Calculated properties

r2SCAN predicts that InAlPSb (R3m) has a density of states within about 0.2 eV of the Fermi level of 0.022 states/eV per atom.
HSE06@PBE predicts that a (11-20)-oriented surface of Ga2AlP2As (P3m1) (t_film = 3.9 Å) has a calculated smallest direct gap of 2.766 eV.
r2SCAN gives A15 V3As an energy of formation of -0.53 eV/atom.
RPBE gives ZrTiSi2 (Pmc21) (remark: doubtful: it includes the strain energy of another functional's geometry) an energy of formation of -0.79 eV/atom.
PBE predicts that the (11-20) surface of MoRuN2 (P63/mmc) (7.2 Å film) has a mean distance to the nearest neighbour of 2.045 Å, a distance between the film's outermost nuclei of 5.872 Å and a shortest distance between two atoms of 1.989 Å.
PBE+D3 gives the (0001) surface of β-Ge3N4 (P63/m) (7.8 Å film) (remark: doubtful: it includes the strain energy of another functional's geometry) a surface energy of 2.13 J/m2.
PBEsol predicts that a Sb dopant on a W site (Sb_W) (next to 6 Se) in WSSe (P-6m2) (on 1 of 12 sublattice sites) (remark: doubtful: it includes the strain energy of another functional's geometry) has a substitution energy of 4.99 eV.
In the lab, GeS2 (phase not stated) shows a band gap of 3.4 eV. PBE0 predicts that GeS2 (P3221) has a calculated band gap of 3.58 eV.
PBE gives PdIrCo6 (Pmm2) (remark: doubtful: it includes the strain energy of another functional's geometry) an energy of mixing from IrCo3 and PdCo3 in the P-6m2 structure of 18.93 meV/atom.
PET-OMat-S (machine-learned potential) predicts that a neutral Se-on-Te antisite in Cr2SeTe (P-3m1) (32-atom cell, from the pure elements) has a defect formation energy of -0.48 eV.
PBE gives Ga substituting for Si in WSiC2 (R3m) (1 in 7) a density of states within about 0.4 eV of the Fermi level of 0.369 states/eV per atom.
LDA predicts that a 2D sheet of W2MoS3Se3 (Cm) (2 ML) (remark: doubtful) has an electron affinity of 4.37 eV.
rev-vdW-DF2 predicts that a 2D sheet of Sn2SSe (Pmc21) (3 ML) (remark: doubtful) has an ionization energy of 4.35 eV.
PBEsol0 predicts that a vanadium dopant on a Sn site (site 2 of 2) in SnC (P63mc) (6.25% V-doped, under +0.8% (0001) epitaxial strain) (remark: doubtful) has a calculated widest gap near the Fermi level of 0.867 eV.
PET-OMat-S+D3(BJ) (machine-learned potential) gives a (10-10)-oriented surface of Sc2InN3 (P-3m1) (t_film = 11.1 Å) a surface energy of 3.20 J/m2.
SevenNet-0+D3(BJ) (machine-learned potential) predicts that Al2BP3 (Pm) has a volume of 17.0 Å³/atom.
EAM (force field) predicts that β-AlCo has a volume of 13.1 Å³/atom.
vdW-DF-cx gives a neutral C vacancy defect (Vac_C) (next to 4 Si) in HfSi4C5 (I-4) (pure-element reservoirs, 40-atom supercell) (remark: doubtful: it includes the strain energy of another functional's geometry) a defect formation energy of 3.62 eV.
LDA predicts that a (110)-oriented surface of MnAu4 (I4/m) (t_film = 4.5 Å) has a work function of 5.13 eV.
PET-MAD-S 1.6 (machine-learned potential) gives a (11-20)-oriented surface of GaAlP2 (R3m) (t_film = 5.8 Å) a surface energy of 1.00 J/m2.
PBE gives a Ga dopant on a Sn site (Ga_Sn) in stannite Cu2ZnSnS4 (on 1 of 4 sublattice sites) a calculated gap between filled and empty levels of 0.000 eV.
PBE+D3(BJ) predicts that a 2D sheet of MgCaCl4 (P2/m) (2 ML) has an electron affinity of 2.76 eV.
r2SCAN+D3(BJ) gives In4GaSb2As3 (Cm) (remark: doubtful: it includes the strain energy of another functional's geometry) an energy of mixing from In4GaSb5 and In4GaAs5 in the Imm2 structure of 10.69 meV/atom.
PBEsol predicts that a Mn dopant on a Cd site (Mn_Cd) in cinnabar CdTe (P3121) (with 16.7% manganese) has a lattice constant a of 4.494 Å, a lattice constant c of 10.21 Å, a mean distance from the doped site to its 4 nearest neighbours of 2.733 Å and a change in volume per atom of -2.010 %.
rev-vdW-DF2 gives a 2D sheet of 1T-HfSe2 (4 ML) a mean electron mass of 0.33 m_e.
LDA gives Cs2LiGaH4F2 (C2/m) a mean electron mass of 0.56 m_e.
HSE06@PBE predicts that a neutral Se-on-S antisite (site 4 of 7) in HfSn3S7Se (P3m1) (36-atom cell) has a calculated widest gap near the Fermi level of 1.368 eV and a calculated gap between filled and empty levels of 1.368 eV.
r2SCAN gives Na4MgTe2Br2 (I4/mmm) (remark: doubtful: it includes the strain energy of another functional's geometry) an energy of formation of -1.31 eV/atom.
PBEsol gives a (110)-oriented surface of PdSn4 (Ccce) (t_film = 11.2 Å) a work function of 4.15 eV.
PBE predicts that neutral antisite Na on the Ti sublattice (Na_Ti) (6-fold site) in NaBiTi2O6 (R3) (30 atoms per supercell) has a net spin moment of the cell of 0.997 μB and a largest spin moment on one atom of 0.250 μB.
r2SCAN+D3(BJ) predicts that WMoS2Se2 (Cm) has a volume of 19.2 Å³/atom.
PBEsol gives a (001)-oriented surface of Ni3Sn2Sb2 (C2/m) (t_film = 5.0 Å) a density of states within about 0.2 eV of the Fermi level of 0.588 states/eV per atom.